Computed values

PBE predicts that a Zn dopant on a Ga site (site 1 of 5) in InGa5P6 (P3m1, No. 156) (6.67% Zn doping) has a unit-cell parameter a of 3.921 Å, a unit-cell parameter c of 19.54 Å, an average bond length at the dopant site (4 nearest neighbors) of 2.391 Å and a change in average atomic volume of -0.281 %.
LDA predicts that Co substituting for Ni in NiCu2 (Fm-3m) (1 in 8) has a unit-cell parameter a of 5.319 Å, an average bond length at the dopant site (8 nearest neighbors) of 2.302 Å and a change in average atomic volume of 0.024 %.
PBEsol gives a F dopant on an O site (next to 4 Mg and 2 Zn) in MgZnO2 (P4/mmm, No. 123) (1-in-16 replacement) a unit-cell parameter a of 3.022 Å, a unit-cell parameter c of 4.300 Å, an average bond length at the dopant site (6 nearest neighbors) of 2.238 Å and a change in average atomic volume of 2.722 %.
PBEsol predicts that TiMo3C2Si2 (P3m1, No. 156) has a unit-cell parameter a of 3.072 Å and a unit-cell parameter c of 12.28 Å.